Calculated properties

crystal & symmetry & system & theory & result \\
\hline
yttrium orthosilicate (Y$_{2}$SiO$_{5}$) & Pnma & n-type conduction & r2SCAN + spin-orbit coupling & highest power factor over relaxation time (300 K) 12 ×10¹⁰ W/(m K² s); highest power factor over relaxation time (600 K) 19 ×10¹⁰ W/(m K² s); highest power factor over relaxation time (900 K) 22 ×10¹⁰ W/(m K² s) \\
schafarzikite-type MnSb$_{2}$O$_{4}$ & - & - & r2SCAN+U and HSE06 & static dielectric constant 10.2 \\